With r2SCAN+rVV10, we obtain for a gain peak (mostly the O-H stretch of OH bonded to Hf) in the infrared difference spectrum (after less before, reacting groups only, field normal to the surface, 20 cm-1 line width) of the step Hf-O-H* + Ti(OMe)4 → Hf-O-Ti(OMe)3* + MeOH (earlier: HfCl4 binds at O-H and loses Cl as HCl, then H2O replaces the grafted group's Cl with OH, releasing HCl (three times)) on α-cristobalite SiO2(101) with 4.9 single silanols per nm² (1.6 nm² cell) (remark: such values missed their lab check in r2SCAN+rVV10; the product may have lower forms) a harmonic wavenumber of 3892 cm-1.

Calculations on the H-Zn pair (H$_\text{i}$–Zn$_\text{Ga}$) in gallium arsenide GaAs (charge 0, C3v symmetry, local vibrational mode: the 2nd highest of 2, a bend or wag of H across its bonds to As and Zn, 2-fold degenerate) with r2SCAN yield a harmonic wavenumber of 389 cm-1 and a harmonic wavenumber (64-site cell, one k-point) of 407 cm-1.

With rev-vdW-DF2, we obtain for the band of the scissor of NH2 bonded to Si (3 modes per cell) at the reacting site before the step N-H* + SiPh(OMe)3 → N-SiPh(OMe)2* + MeOH on β-Si3N4(0001) with 6.0 NH2 and 6.0 NH per nm² (1.5 nm² cell) (remark: such values missed their lab check in r2SCAN+rVV10) a harmonic wavenumber (intensity-weighted mean) of 1480 cm-1.

Calculations on the band of the C-C stretch of CH3 bonded to C (mixed with the rock of CH3 bonded to C; the highest in wavenumber of 3 such; one mode per cell) at the reacting site after the step Si-H* + Hf(NEtMe)4 → Si-Hf(NEtMe)3* + HNEtMe on H-terminated Si(100)-(2×1) (one H per dimer atom) (1.2 nm² cell) with rev-vdW-DF2 (remark: the product may have lower forms) yield a harmonic wavenumber of 1043 cm-1.